Simulation summary

At the r2SCAN+rVV10 level, a shorted capacitor of polar (Pca21) HfO2 (001) between Si-ended NiSi2(001) electrodes (8 cation planes thick, fluorite-type NiSi2 strained to fit the film, abrupt single-domain model, polarization counted from cubic fluorite, at the interface that the polarization points toward) (remark: not checked against measurements; the electrode is strained by up to 6.7%; an electrode reconstructed) shows a surface density of contacts between the film's O and the electrode's Si of 7.6 per nm², a min. contact length (film O to electrode Si) of 1.74 angstrom, a mean contact distance d(O_film–Si_electrode) of 1.74 angstrom, a surface density of contacts between the film's Hf and the electrode's Si of 30.6 per nm², a min. contact length (film Hf to electrode Si) of 2.77 angstrom and a mean contact distance d(Hf_film–Si_electrode) of 2.90 angstrom.
At the r2SCAN+rVV10 level, a shorted ZrO2 FeCAP (Pca21 phase, (001) orientation) with WSi2(110) on both sides (8 cation planes thick, tetragonal WSi2 strained to fit the film, abrupt single-domain model, polarization counted from cubic fluorite, at the interface that the polarization points toward) (remark: not checked against measurements; the electrode is strained by up to 7.2%; the film reconstructed here) shows a surface density of contacts between the film's O and the electrode's Si of 2.5 per nm², a min. contact length (film O to electrode Si) of 1.77 angstrom, a mean contact distance d(O_film–Si_electrode) of 1.78 angstrom, a surface density of contacts between the film's O and the electrode's W of 2.5 per nm², a min. contact length (film O to electrode W) of 2.30 angstrom and a mean contact distance d(O_film–W_electrode) of 2.31 angstrom.
At the r2SCAN+rVV10 level, the CoSi2/ZnO/CoSi2 stack in short circuit ((0001)-oriented wurtzite film, Si-terminated (111) electrodes) (8 cation planes thick, fluorite-type CoSi2 strained to fit the film, abrupt single-domain model, at the interface that the polarization points away from) (remark: not checked against measurements; an electrode reconstructed) shows a surface density of contacts between the film's O and the electrode's Si of 8.3 per nm², a min. contact length (film O to electrode Si) of 1.77 angstrom, a mean contact distance d(O_film–Si_electrode) of 1.77 angstrom, a surface density of contacts between the film's O and the electrode's Co of 2.8 per nm², a min. contact length (film O to electrode Co) of 2.06 angstrom and a mean contact distance d(O_film–Co_electrode) of 2.06 angstrom.
According to r2SCAN+rVV10, a metal-ferroelectric-metal stack of (111)-oriented Pca2_1 ZrO2 and Si-terminated CoSi2(111) at zero bias (6 cation planes thick, fluorite-type CoSi2 strained to fit the film, abrupt single-domain model, polarization counted from cubic fluorite, at the interface that the polarization points away from) (remark: not checked against measurements) has a surface density of contacts between the film's O and the electrode's Si of 6.6 per nm², a min. contact length (film O to electrode Si) of 1.69 angstrom, a mean contact distance d(O_film–Si_electrode) of 1.74 angstrom, a surface density of contacts between the film's Zr and the electrode's Si of 19.7 per nm², a min. contact length (film Zr to electrode Si) of 3.09 angstrom and a mean contact distance d(Zr_film–Si_electrode) of 3.28 angstrom.
According to r2SCAN+rVV10, a metal-ferroelectric-metal stack of (001)-oriented Pca2_1 HfO2 and Si-terminated CoSi2(001) at zero bias (8 cation planes thick, fluorite-type CoSi2 strained to fit the film, abrupt single-domain model, polarization counted from cubic fluorite, at the interface that the polarization points toward) (remark: not checked against measurements; the electrode is strained by up to 5.6%) has a surface density of contacts between the film's O and the electrode's Si of 7.6 per nm², a min. contact length (film O to electrode Si) of 1.73 angstrom, a mean contact distance d(O_film–Si_electrode) of 1.74 angstrom, a surface density of contacts between the film's Hf and the electrode's Si of 30.6 per nm², a min. contact length (film Hf to electrode Si) of 2.80 angstrom and a mean contact distance d(Hf_film–Si_electrode) of 2.93 angstrom.
At the r2SCAN+rVV10 level, a shorted Hf0.5Zr0.5O2 FeCAP (Pca21 phase, (001) orientation) with CoSi2(110) on both sides (8 cation planes thick, ordered alloy, fluorite-type CoSi2 strained to fit the film, abrupt single-domain model, polarization counted from cubic fluorite, at the interface that the polarization points toward) (remark: not checked against measurements; the film reconstructed here) shows a surface density of contacts between the film's O and the electrode's Si of 5.0 per nm², a min. contact length (film O to electrode Si) of 1.74 angstrom, a mean contact distance d(O_film–Si_electrode) of 1.77 angstrom, a surface density of contacts between the film's O and the electrode's Co of 2.5 per nm², a min. contact length (film O to electrode Co) of 2.09 angstrom and a mean contact distance d(O_film–Co_electrode) of 2.09 angstrom.